{"formula": "NaFeGeF₇", "sg": "Imma", "case": "element: Na", "xc": "DFT-r2SCAN", "energy above the convex hull with all sodium removed [meV/atom]": -3}
{"formula": "Na₂BaMn(PO₄)₂", "sg": "P-3m1", "xc": "r2SCAN+U", "energy above the convex hull with all sodium removed [meV/atom]": -41}